Simulation summary

[PBE] GaAl3O6 (No. 148), R-3 ordered phase, 50% dissimilar pairs: energy difference ΔE with respect to the R3 ordered configuration = 3.396 meV per atom
[PBEsol] Hf3Nb3Si2 (No. 155): calculated band-gap energy = 0.00 eV